Computed values

B2GP-PLYP-D3(BJ)//ωB97X-D3(BJ) predicts that gaseous hfac (name: the neutral radical of the hexafluoroacetylacetonato ligand) has an adiabatic electron affinity (EA_a) of 4.17 eV. RPBE//rev-vdW-DF2 gives the reaction C2H6* → C2H5* + H* on Ir(211) an ETS relative to the gas-phase reactant of 0.52 eV. r²SCAN+rVV10 predicts that the band of the bend of SiH bonded to three Ge (mixed with the bend of SiH bonded to two Ge and Si; 2 modes per cell) at the reacting site before the step Si-H* + Hf(NMe2)4 → Si-Hf(NMe2)3* + HNMe2 on Si0.5Ge0.5(100)-(2×1), with one H on each dimer atom (1.2 nm² cell) (remark: not checked against measurements; this method's intensities are noisy on Si and Ge, and weak ones by twofold or more; one random arrangement of the alloy) has an IR intensity per cell with the field normal to the surface of 0.1 km/mol. PBEsol ΔSCF on HSE06 geometries predicts that an O atom (bonded to 2 Si at 1.61 to 1.62 Å with an angle of 144°; 2.0 Å into the amorphous SiO2 from the interface) in a stack of SiO2 on (001) silicon (model 2) (remark: atoms' shifts narrowly missed their lab check; one small model of the interface) has an O 1s chemical shift from the average binding energy in the bulk-like region of the amorphous SiO2 of -0.02 eV, an initial-state component of the oxygen 1s chemical shift from the mean peak position inside the amorphous SiO2 of 0.13 eV and an electronic relaxation contribution to the O 1s BE shift from the average over interior oxygen atoms of the amorphous SiO2 of -0.15 eV. r²SCAN + a Boltzmann size-effect model gives the scandium ruthenium silicide ScRuSi (Pnma, No. 62) ((111) surface orientation, [1-10] transport direction, no grain boundaries, purely diffuse surface scattering) (remark: not checked against measurements; its bulk resistivity comes from a calculation that missed its lab check) a resistivity of a 5 nm wide square wire at 295 K of 150 μΩ-cm, a resistivity of a 10 nm wide square wire at 295 K of 128 μΩ-cm and a resistivity of a 20 nm wide square wire at 295 K of 117 μΩ-cm. r²SCAN-D4/SMD//B3LYP-D4 with 12 explicit outer waters gives the aqueous half-reaction [RuF2(OH)2(H2O)2] + H⁺ + e⁻ ⇌ [RuF2(OH)(H2O)3] (remark: the method's mean absolute error on like measurements is 0.30 V) a standard reduction potential vs. SHE of 0.36 V. ωB97M-V/SMD//B3LYP-D4 with 12 explicit outer waters predicts that the ligand exchange [Hf(OH)4(H2O)2] + C10H16N2O8 → [Hf(C10H12N2O8)(H2O)2] + 4 H2O in water (ligand, in any protonation state: ethylenediaminetetraacetate) (remark: not checked against measurements, and ωB97M-V/SMD's mean absolute error on binding constants is 1.8 log units) has a logarithm of the equilibrium constant (log_10 K) at 25 °C of 30.8 and a ΔrG⦵(25 °C) of -175.6 kJ mol⁻¹. transition-state theory on rev-vdW-DF2//r²SCAN+rVV10 predicts that the reaction O-[C4H12NSi]* + HfCl4 → O-HfCl3* + [C4H12NSi]Cl at a full inhibitor layer of bis(dimethylamino)dimethylsilane (bound by SiMe2(NMe2)2 + H* → SiC4H12N* + C2H7N; 2.0 per nm²) on β-Si3N4(0001) with surface group densities of 6.0 nm⁻² (OH) and 6.0 nm⁻² (NH) (1.50 nm² supercell, gas pressure 10 Pa) (remark: not checked against measurements; the slab has a lower form; with estimated vibrations) has a log10 of the site-normalised net rate (s⁻¹) at 150 °C, parallel reactions not considered of -22.0, a log10 of the site-normalised net rate (s⁻¹) at 250 °C, parallel reactions not considered of -18.0 and a log10 of the site-normalised net rate (s⁻¹) at 350 °C, parallel reactions not considered of -15.3. r²SCAN on HSE06 geometries gives a vacancy of C next to interstitial H in 3C-SiC (F-43m) (3C polytype, charge 0, spin 1/2, about C2v symmetry, nucleus: Si with 4 C at 1.87 to 1.89 Å, 3.0 Å from the atom with the most spin, mean of 4 alike) (remark: the isotropic part lacks core polarization) an isotropic hyperfine interaction with the ²⁹Si nucleus of -15.1 MHz and an axial component b of the ²⁹Si hyperfine tensor (A∥ = a + 2b) of -1.26 MHz. RPBE on r²SCAN+rVV10 geometries gives Ca single atom on freestanding graphene with a V6 hole (one C6 ring removed) edged by 6 substitutional O atoms (remark: the same calculation in r2SCAN+rVV10 missed its lab check) an E_bind at the most favourable binding site, free-atom reference, positive when bound of 1.27 eV and a most favorable site energy, adatom on the perfect sheet as reference of -0.91 eV. HSE gives the F_{i}–N_{O} pair in cubic indium(III) oxide (charge -1, spin 1/2, about C1 symmetry, nucleus: In with 5 O at 2.12 to 2.27 Å and 1 F at 2.22 Å, 2.57 Å from the atom with the most spin) (remark: a lower, rearranged state exists; the isotropic part lacks core polarization) a smallest-magnitude principal value of the ¹¹⁵In hyperfine tensor of -158 MHz, a ¹¹⁵In A-tensor principal component (middle in magnitude) of -194 MHz and a largest-magnitude principal value of the ¹¹⁵In hyperfine tensor of -195 MHz. ωB97M-V/SMD//B3LYP-D4 with 12 explicit outer waters plus a DLPNO-CCSD(T) correction found without them gives the aqueous equilibrium [SiO2F2]²⁻ + HF + H2O ⇌ [SiF3(OH)3]²⁻ (remark: not checked against measurements, and ωB97M-V/SMD's mean absolute error on binding constants is 1.8 log units) a logarithm of the equilibrium constant (log_10 K) at 25 °C of 3.0.